{"formula": "NiPdSn8", "sg": "C222", "xc": "PET-OMat-S (machine-learned potential)", "incompressibility [GPa]": 49}
{"formula": "orthorhombic Ru₃AuAl₄", "sg": "#47", "case": "Pd_Ru defect (14-fold site), 1 in 12", "xc": "DFT (PBEsol)", "mean density of states in a window of roughly ±0.4 eV centred on EF [states/eV per atom]": 0.242}
{"formula": "Np2Rh2In", "sg": "P4/mbm", "xc": "MACE-MPA-0 (machine-learned potential)", "V/N [A^3/atom]": 21.1}
{"formula": "monoclinic YFe₂O₄", "sg": "#12", "case": "neutral V_O defect (next to 1 Fe), 28-atom cell, from the pure elements", "xc": "r2SCAN meta-GGA", "remark": "doubtful: a label or description may not fit the structure that was computed", "defect formation enthalpy ΔHf [eV]": 4.09}